formula; space group; case; theory; band gap by r2SCAN+U, with its own U and no V [eV]; expt.
Sr2MnIF5; C2/m, no. 12; element: Mn; r²SCAN+U (U by linear response); 4.84; -
CuMn2F6; C2/m, no. 12; element: Cu; r²SCAN+U (U by linear response); 3.34; -
iron(III) oxychloride (FeOCl); Pmmn, no. 59; element: Fe; r²SCAN+U (U by linear response); 2.89; band gap 1.9 eV
manganic fluoride (MnF3); P2_1/c, no. 14; element: Mn; r²SCAN+U (U by linear response); 1.83; -
LiMnRuBr6; P312, no. 149; element: Ru; r²SCAN+U (U by linear response); 2.61; -
Ba2MnIF5; C2/m, no. 12; element: Mn; r²SCAN+U (U by linear response); 5.01; -
Mn3W2Br12; C2/m, no. 12; element: W; r²SCAN+U (U by linear response); 3.59; -
iron(III) oxyhydroxide (FeO(OH)); Cmc2_1, no. 36; element: Fe; r²SCAN+U (U by linear response); 3.42; -
KSrCoF6; C2/m, no. 12; element: Co; r²SCAN+U (U by linear response); 5.02; -